formula	method	remark	−log₁₀ K$_{a}$ (T = 25 °C)
aqueous-phase conversion of [SbCl$_{3}$(OH)]⁻ to [SbCl$_{3}$(OH)$_{2}$]²⁻ that consumes H$_{2}$O and liberates H⁺	LC-ωPBE-D3(BJ)/SMD//B3LYP-D4 with no outer waters and a literature proton hydration energy	the same calculation in ωB97M-V/SMD missed its lab check; the method's mean absolute error on like measurements is 4.1 log units	10.6
aqueous-phase conversion of [GeF$_{3}$(OH)$_{2}$]⁻ to [GeF$_{3}$(OH)$_{3}$]²⁻ that consumes H$_{2}$O and liberates H⁺	ωB97M-V/SMD//B3LYP-D4 with 12 explicit outer waters plus a DLPNO-CCSD(T) correction found without them	the same calculation in ωB97M-V/SMD missed its lab check; the method's mean absolute error on like measurements is 1.9 log units	9.2